Calculations on Zr<sub>4</sub>Al<sub>5</sub>B<sub>3</sub> (zirconium aluminum boride) (P-6m2) with HSE12s (remark: doubtful: the cell and its end members may not have kept one structure) yield an energy of mixing from ZrB2 and ZrAl2 in the P6/mmm structure of 292.6 meV/atom.